With v2-sregTM, we obtain for a lead-for-germanium substitution (Pb_Ge) in Co₇Zr₄Ge₆ (No. 229) (on 1 of 12 sublattice sites) a density of states N(E) averaged over approximately EF ± 0.4 eV of 0.591 states/eV per atom.